tetragonal Ba2 Fe1 O6 Te1 (space group I4/mmm, no. 139) by r2SCAN+U => formation energy from the elements -2.28 eV/atom